Computed values

DD-PBE0 on HSE06 geometries run on 4H-CSi [P63mc, no. 186], substitutional Mg on the Si site adjacent to substitutional vanadium on the Si site, 4H polytype, charge -2, spin 1/2, on the quasi-cubic site of Si and the quasi-cubic site of Si, about C1 symmetry, nucleus: Si with 4 C at 1.81 to 1.91 Å, 3.1 Å from the atom with the most spin finished: net unpaired spin inside the atomic Voronoi polyhedron = 0.007 electrons
DFT-HSE06 run on diamond cubic Si [Fd-3m], In on Si's site next to Pt on Si's site, charge 0, spin 1/2, about Cs symmetry, nucleus: In with 3 Si at 2.54 to 2.55 Å and 1 Pt at 2.63 Å, part of the defect, 3.95 Å from the atom with the most spin finished: net unpaired spin inside the atomic Voronoi polyhedron = 0.011 electrons, s-projected spin magnetization within the atom's PAW sphere = -0.003 electrons, p-orbital spin population in the atom's PAW sphere = 0.007 electrons, d-orbital spin population in the atom's PAW sphere = 0.013 electrons
DFT-HSE06 run on HfO2 [Pca21, no. 29], Mg–Ta defect pair (Mg_Hf–Ta_Hf), charge -2, spin 1/2, about C1 symmetry, nucleus: Hf with 7 O at 2.05 to 2.25 Å, 3.56 Å from the atom with the most spin (remark: the electron may be partly the host's own) finished: net unpaired spin inside the atomic Voronoi polyhedron = 0.003 electrons, d-orbital spin population in the atom's PAW sphere = 0.003 electrons
r2SCAN on HSE06 geometries run on cubic Y2O3 [Ia-3], F on O's site next to Zr on Y's site, charge -1, spin 1/2, on the Y site with 6 O at a mean 2.28 Å, about C1 symmetry, nucleus: F with 3 Y at 2.27 to 2.38 Å, part of the defect, 2.31 Å from the atom with the most spin finished: net unpaired spin inside the atomic Voronoi polyhedron = 0.004 electrons
r2SCAN on HSE06 geometries run on monoclinic ZrO2 [P21/c], C on O's site next to Ta on Zr's site, charge 0, spin 1/2, on the O site with 4 Zr at a mean 2.21 Å, about C1 symmetry, nucleus: Zr with 6 O at 2.04 to 2.31 Å and 1 C at 2.25 Å, 2.25 Å from the atom with the most spin (remark: this charge is never the stable one) finished: net unpaired spin inside the atomic Voronoi polyhedron = 0.027 electrons
PBEsol on HSE06 geometries run on GaN, F–F defect pair (F_N–F_N), charge +1, spin 1/2, about C1 symmetry, nucleus: F with 2 Ga at 1.94 to 2.02 Å and 1 F at 2.22 Å, part of the defect, 4.18 Å from the atom with the most spin (remark: this charge is never the stable one) finished: net unpaired spin inside the atomic Voronoi polyhedron = 0.001 electrons
r2SCAN on HSE06 geometries run on β-Si3N4 [P63/m], Ir on Si's site, charge 0, spin 1/2, about Cs symmetry, nucleus: Si with 4 N at 1.69 to 1.74 Å, 3.13 Å from the atom with the most spin, mean of 2 alike finished: net unpaired spin inside the atomic Voronoi polyhedron = 0.012 electrons
r2SCAN on HSE06 geometries run on HfO4Zr [Pc, no. 7], Al–F defect pair (Al_Zr–F_O), polar orthorhombic phase, Hf and Zr in alternate (001) planes, charge +1, spin 1/2, on the O site with 2 Hf and 1 Zr at a mean 2.11 Å, about C1 symmetry, nucleus: F with 2 Hf at 2.11 to 2.26 Å and 1 Al at 2.29 Å, part of the defect, 2.92 Å from the atom with the most spin (remark: a lower, rearranged state exists) finished: net unpaired spin inside the atomic Voronoi polyhedron = -0.001 electrons
r2SCAN on HSE06 geometries run on diamond-cubic Ge [Fd-3m], Co on Ge's site, at the measured lattice, charge -1, spin 1, about C3v symmetry, nucleus: Ge with 4 Ge at 2.44 to 2.46 Å, 3.99 Å from the atom with the most spin, mean of 3 alike (remark: sensitive to the k-mesh) finished: net unpaired spin inside the atomic Voronoi polyhedron = -0.007 electrons